r2SCAN+rVV10 predicts that CH3F adsorbed on hydroxylated monoclinic HfO2(-111), with 2.3 terminal OH and 2.3 bridging OH per nm² (coverage 0.76 per nm², intact) has a min. d(F–Hf), adsorbate F to surface Hf of 2.33 Å, a largest-magnitude change in C-F bond length on adsorption (signed) of 0.049 Å and a largest-magnitude change in C-H bond length on adsorption (signed) of -0.004 Å.